Calculated properties

According to B2GP-PLYP-D3(BJ)//ωB97X-D3(BJ), gaseous Ru(OH) (name: hydroxoruthenium) (remark: not checked against measurements; not a one-electron transition, so may not be a spectrum's first strong band) has a VEA of 0.88 eV.